The etch step (*Si)2GeCl2 + HCl(g) → (*Si)GeCl3 + *SiH (HCl breaking the Ge-Si back bond; once the site has reacted with 1 Cl2; Ge in place of the reacting Si atom) on Si(100)(2×1)-Cl, one Cl atop each dimer atom (1.18 nm² surface cell) was studied in HSE06-D3(BJ)//r2SCAN+rVV10 with a ωB97M-V cluster correction (remark: not checked against measurements; includes the strain of a crowded layer), where its energy of adsorption before the reaction step (negative if bound) equals -0.25 eV and its ΔE$_{rxn}$ (separated reactants → product) equals -0.76 eV.
The etch step (*O)2SiF2 + HF(g) → (*O)SiF3 + *OH (HF breaking the Si-O back bond) on α-quartz SiO2(0001) with 9.7 geminal silanols per nm² (1.44 nm² cell) was studied in rev-vdW-DF2//r2SCAN+rVV10 (remark: not checked against measurements), where its energy of adsorption before the reaction step (negative if bound) equals -0.62 eV, its ΔE$_{rxn}$ (separated reactants → product) equals -0.04 eV and its reaction energy ΔE = E(product) − E(separated reactants), most favorable site found equals -0.29 eV.